Q: What does HSE06+D3(BJ) give for C22H14N2 (P2_1/c, monoclinic) (remark: without LO-TO splitting)?
A: The highest zone-center phonon frequency is 3618 cm⁻¹.

Q: What does PBEsol give for Cs2Rb2KCuSb2 (R-3m, rhombohedral) (remark: doubtful)?
A: The mean electronic relative permittivity is 7.057 and the long-wavelength refractive index (mean over directions) is 2.656.